Computed values

[GGA-PBE] Li2TaNbO6 [P4/mmm] (remark: doubtful: it includes the strain energy of another functional's geometry): formation energy = -2.5 eV per atom
[GGA-PBEsol] InAlSb2 [P-4m2]: calculated band gap = 0.5 eV
[GGA-PBEsol] LuBiAl2O6 [R3]: electron effective mass = 0.43 electron masses
[GGA-PBEsol] Li2PbPSb [P4mm], on the lattice of Li2PbPAs (remark: doubtful): density of states within about 0.2 eV of the Fermi level = 0.387 states/eV per atom
[PET-OMat-S (machine-learned potential)] Ba2BiTaO6 [P4/mmm], at 5 GPa: volume = 16 Å³ per atom
[GGA-PBEsol] zinc-blende SiGe [F-43m]: longitudinal speed of sound in a polycrystal = 6.330 km/s, transverse speed of sound in a polycrystal = 3.822 km/s, elastic Debye temperature = 454.2 K
[RPBE] SnSi5 [Amm2] (remark: doubtful: it includes the strain energy of another functional's geometry): formation energy = 0.1 eV per atom
[GGA-PBEsol] AuBiO2 [P4mm] (remark: doubtful): density of states within about 0.2 eV of the Fermi level = 0.185 states/eV per atom
[PET-OMAD-S+D3(BJ) (machine-learned potential)] tellurium dibromide [P4_2/mnm], at 4 GPa: volume = 29 Å³ per atom
[GW (G0W0 from PBE)] CaMg2Bi2 [P-3m1], +1.5% uniaxial strain along [0001]: calculated band gap = 1.1 eV
[PET-OMat-S (machine-learned potential)] MgAl2Ge2 [P-3m1]: volume = 20 Å³ per atom
[revPBE] WMo [Cmme]: density of states within about 0.2 eV of the Fermi level = 0.552 states/eV per atom, mean Fermi velocity = 7.213 10⁵ m/s